DFT results

cobalt at a Σ3 (112)[1-10] symmetrical tilt grain boundary in face-centered cubic iridium, 1.38 solute atoms/nm² | PBEsol (remark: the same calculation in r2SCAN missed its lab check) | most negative segregation energy among the sites, from the most stable site in bulk Ir (negative = attractive) -0.11 eV